Calculated properties

Crystal  System  Method  Remark  Result
CH$_3$NCH$_2$(ads) on NiAl(100) with Al termination  -  RPBE//rev-vdW-DF2  the same calculation in rev-vdW-DF2 missed its lab check on binding energies  harmonic free energy of adsorption at 10 Pa (200 °C) -0.47 eV; harmonic free energy of adsorption at 10 Pa (300 °C) -0.19 eV; harmonic free energy of adsorption at 10 Pa (400 °C) 0.09 eV
Al(CH3)BrCl adsorbed on Al-terminated D023-ZrAl3(110)  -  RPBE//rev-vdW-DF2  the same calculation in rev-vdW-DF2 missed its lab check on binding energies  harmonic free energy of adsorption at 10 Pa (200 °C) 0.19 eV; harmonic free energy of adsorption at 10 Pa (300 °C) 0.46 eV; harmonic free energy of adsorption at 10 Pa (400 °C) 0.72 eV
HMe-amd adsorbed on Co/Si-terminated CoSi$_2$(110)  HMe-amd: N,N'-dimethylacetamidine  r²SCAN+rVV10//rev-vdW-DF2  the same calculation in rev-vdW-DF2 missed its lab check on binding energies  harmonic free energy of adsorption at 10 Pa (200 °C) -0.57 eV; harmonic free energy of adsorption at 10 Pa (300 °C) -0.25 eV; harmonic free energy of adsorption at 10 Pa (400 °C) 0.06 eV
NH3 adsorbed on Al/Cu-terminated θ-CuAl2(101)  -  r²SCAN+rVV10//rev-vdW-DF2  the same calculation in rev-vdW-DF2 missed its lab check on binding energies  harmonic free energy of adsorption at 10 Pa (200 °C) 0.12 eV; harmonic free energy of adsorption at 10 Pa (300 °C) 0.34 eV; harmonic free energy of adsorption at 10 Pa (400 °C) 0.56 eV
AlH(CH$_3$)$_2$(ads) on Ni$_2$Al$_3$(10$\bar{1}$1) with Al termination  -  optB88-vdW//rev-vdW-DF2  the same calculation in rev-vdW-DF2 missed its lab check on binding energies  harmonic free energy of adsorption at 10 Pa (200 °C) -0.60 eV; harmonic free energy of adsorption at 10 Pa (300 °C) -0.34 eV; harmonic free energy of adsorption at 10 Pa (400 °C) -0.09 eV
AlH2(hfac) adsorbed on Al/Cu-terminated η2-CuAl(001) (axes b < c < a)  hfac: hexafluoroacetylacetonate  optB88-vdW//rev-vdW-DF2  the same calculation in rev-vdW-DF2 missed its lab check on binding energies  harmonic free energy of adsorption at 10 Pa (200 °C) -2.09 eV; harmonic free energy of adsorption at 10 Pa (300 °C) -1.78 eV; harmonic free energy of adsorption at 10 Pa (400 °C) -1.47 eV
Si$_2$H$_6$* on NiSi(010) (Ni/Si termination, cell with b < a < c)  -  rev-vdW-DF2  this method missed its lab check on binding energies; an adsorbate has partly split  harmonic free energy of adsorption at 10 Pa (200 °C) -0.23 eV; harmonic free energy of adsorption at 10 Pa (300 °C) 0.04 eV; harmonic free energy of adsorption at 10 Pa (400 °C) 0.31 eV
CH$_3$I(ads) on Mo$_5$Si$_3$(110) with Si termination  -  r²SCAN+rVV10//rev-vdW-DF2  the same calculation in rev-vdW-DF2 missed its lab check on binding energies  harmonic free energy of adsorption at 10 Pa (200 °C) 0.15 eV; harmonic free energy of adsorption at 10 Pa (300 °C) 0.37 eV; harmonic free energy of adsorption at 10 Pa (400 °C) 0.60 eV
Al(N(CH3)2)2(Me-amd) adsorbed on Al-terminated RuAl(100)  Me-amd: N,N'-dimethylacetamidinate  optB88-vdW//rev-vdW-DF2  the same calculation in rev-vdW-DF2 missed its lab check on binding energies  harmonic free energy of adsorption at 10 Pa (400 °C) -0.24 eV
Ir(CH$_2$CHCH$_2$)(CO)$_3$/Ir(100)  -  RPBE//rev-vdW-DF2  the same calculation in rev-vdW-DF2 missed its lab check on binding energies  harmonic free energy of adsorption at 10 Pa (200 °C) -1.44 eV; harmonic free energy of adsorption at 10 Pa (300 °C) -1.12 eV; harmonic free energy of adsorption at 10 Pa (400 °C) -0.80 eV
AlH3 adsorbed on Pt(111)  -  rev-vdW-DF2  this method missed its lab check on binding energies  harmonic free energy of adsorption at 10 Pa (200 °C) -2.34 eV; harmonic free energy of adsorption at 10 Pa (300 °C) -2.10 eV; harmonic free energy of adsorption at 10 Pa (400 °C) -1.86 eV
BH2Cl adsorbed on Rh(100)  -  optB88-vdW//rev-vdW-DF2  the same calculation in rev-vdW-DF2 missed its lab check on binding energies; some starts fell apart, so it may be short-lived  harmonic free energy of adsorption at 10 Pa (200 °C) -0.85 eV; harmonic free energy of adsorption at 10 Pa (300 °C) -0.59 eV; harmonic free energy of adsorption at 10 Pa (400 °C) -0.34 eV
HF* on Si-terminated ZrSi$_2$(021) (c < a < b)  -  optB88-vdW//rev-vdW-DF2  the same calculation in rev-vdW-DF2 missed its lab check on binding energies  harmonic free energy of adsorption at 10 Pa (200 °C) 0.55 eV; harmonic free energy of adsorption at 10 Pa (300 °C) 0.77 eV; harmonic free energy of adsorption at 10 Pa (400 °C) 0.98 eV
adsorbed SiF$_2$I$_2$ on the Mo–Si-terminated t-MoSi$_2$(110) surface (t = tetragonal)  -  r²SCAN+rVV10//rev-vdW-DF2  the same calculation in rev-vdW-DF2 missed its lab check on binding energies  harmonic free energy of adsorption at 10 Pa (200 °C) -0.78 eV; harmonic free energy of adsorption at 10 Pa (300 °C) -0.52 eV; harmonic free energy of adsorption at 10 Pa (400 °C) -0.26 eV
Hf(CH3O)(MeCp)2(CH3) adsorbed on Hf/N-terminated HfN(100)  -  rev-vdW-DF2  this method missed its lab check on binding energies  harmonic free energy of adsorption at 10 Pa (200 °C) -0.75 eV; harmonic free energy of adsorption at 10 Pa (300 °C) -0.43 eV; harmonic free energy of adsorption at 10 Pa (400 °C) -0.12 eV